1. scandium(III) oxide (Sc2O3) (Pbcn, #60), in the In2O3 lattice: PBEsol electron effective mass 1.58 m_e
2. Ruddlesden-Popper strontium orthostannate (I4/mmm, #139), external pressure of 6 GPa: HSE06 electron effective mass 0.36 m_e
3. Mg6SnO8 (Fm-3m, #225): HSE06 (remark: doubtful: the pseudopotential, basis or grid may have caused an error) electron effective mass 0.35 m_e
4. carbon oxysulfide (COS) (R3m, #160): r2SCAN+D3(BJ) electron effective mass 1.65 m_e
5. ordered Cd0.5Hg0.5BeS2 (I-42m, #121): r2SCAN electron effective mass 0.23 m_e
6. C5H12O4 (I-4, #82): HSE06 electron effective mass 0.81 m_e
7. scandium tantalate (ScTaO4) (P21, #4): LDA electron effective mass 2.02 m_e
8. ordered K2CuP0.5Sb0.5 (Amm2, #38): TASK electron effective mass 0.50 m_e